Calculated properties

At the DFT-PBEsol level, Lu3Mn3Ga2Si in P-6, hexagonal (FM) shows a mean density of states in a window of roughly ±0.4 eV centred on EF of 0.893 states/eV per atom, a spin polarisation near the Fermi level of -37.71 % and a largest local spin magnetic moment μ_spin of 2.538 μ_B.
According to MACE-MPA-0+D3(BJ) (machine-learned potential), YErV2O8 in I-4, tetragonal has a stiffness matrix element C44 of 56.39 GPa, a Poisson's ratio (Hill) of 0.324, a longitudinal wave velocity of the polycrystalline aggregate of 6.315 km/s, a shear sound speed (polycrystalline) of 3.224 km/s and a Debye temperature from elastic constants of 469.9 K.